## NbZrTi2Si8 [Cm, no. 8], Sb on the Si site (SbSi) (site 3 of 6), 1 out of 32
DFT (PBEsol) results
DOS near E_F (about ±0.4 eV): 0.373 states/eV per atom

## (110) BiPtHf surface [I4mm, no. 107], slab thickness = 7.2 Å
WC results
DOS near E_F (about ±0.2 eV): 0.736 states/eV per atom

## AlIn3B2N6 [P31m, no. 157]
TPSS results
remark: doubtful: the cell and its end members may not have kept one structure
InAlN2–InBN2 mixing energy (P3m1 endmembers as reference): -3.737 meV atom⁻¹

## (11-20) InAlYN3 surface [P3m1, no. 156], slab thickness = 8.1 Å
r²SCAN0 results
calculated band-gap energy: 2.68 eV

## sudovikovite (platinum diselenide), with +2.4% equibiaxial strain applied parallel to (0001)
GFN1-xTB (tight binding) results
DOS near E_F (about ±0.4 eV): 0.419 states/eV per atom

## (11-20) AlSc2YN4 surface [R3m, no. 160], slab thickness = 7.9 Å
PET-MAD-S 1.6 (machine-learned potential) results
surface formation energy: 2.52 J m⁻²

## BN (boron nitride) [Cmc21, no. 36], neutral interstitial B (B(i)), in-plane strain: +1% biaxial, plane: (11-20), cell size: 32 atoms, μ_N at the N-rich limit
DFT (PBE) results
remark: doubtful: it includes the strain energy of another functional's geometry
ΔE_f: 13.77 eV

## Hf2SSe2Te [P3m1, no. 156], neutral interstitial Te (Te(i)), simulation box of 24 atoms
r²SCAN+D3(BJ) results
maximum host-atom displacement: 1.387 Å

## 1T-TiSe2 [P-3m1], sheet, 3 layers
r²SCAN+D3(BJ) results
average nearest-neighbor distance ⟨d_NN⟩: 2.547 Å
distance between the outermost atomic planes: 15.21 Å
average interlayer spacing: 6.077 Å

## TiTaNbC3 [I4mm], (110) surface, 4.4 Å film
DFT (PBEsol) results
electron work function: 3.52 eV

## ordered In0.75Ga0.25Sb [Cm, no. 8]
DFT (PBE) results
atomic volume: 34.9 Å^3/atom

## ordered Sc0.75In0.25N [I4/mmm, no. 139], neutral Sc antisite on the In site (ScIn), 32-atom cell, μ_i = μ_i(pure element)
SCAN results
remark: doubtful: it includes the strain energy of another functional's geometry
ΔE_f: -4.91 eV

## (010) SnCdNa2Se4 surface [C2/m, no. 12], slab thickness = 6.0 Å
DFT (PBEsol) results
ionisation energy: 4.51 eV

## (100) AgO4I surface [I-42m, no. 121], slab thickness = 10.4 Å
DFT (PBEsol) results
surface formation energy: 0.10 J m⁻²

## (010) ordered W0.5Mo0.5Si2 surface [Cmmm, no. 65], slab thickness = 15.7 Å
DFT (PBE) results
surface formation energy: 2.40 J m⁻²

## InGaTe5 [I-4]
r2SCAN meta-GGA results
remark: doubtful: it includes the strain energy of another functional's geometry
Ga2Te5–In2Te5 mixing energy (I4/m endmembers as reference): 4.999 meV atom⁻¹